compound  symmetry  case  method  remark  formation energy [eV/atom]
hexagonal Ni$_{2}$C  P6$_{3}$/mmc, #194  -  PBEsol  -  0.2
orthorhombic LaYIr$_{2}$As$_{2}$  Imm2, #44  (1,1) superlattice  vdW-DF-cx  doubtful: it includes the strain energy of another functional's geometry  -0.9
orthorhombic CsTlNiSe$_{2}$  Imm2, #44  -  r²SCAN+rVV10  -  -0.7
Pt2B  P4/mmm  -  HSE06  -  -0.2
TaNbS  P4mm  1 + 1 superlattice  LDA  doubtful: it includes the strain energy of another functional's geometry  -0.8
VAgAu  Cm  1 + 1 superlattice  MS-B86bl  doubtful: it includes the strain energy of another functional's geometry  0.1
tetragonal Y$_{3}$PSbAs  P4/mmm, #123  (1,1) superlattice  TPSS  doubtful: it includes the strain energy of another functional's geometry  -1.5
Au2In2Bi  P-3m1  -  PBEsol  -  -0.1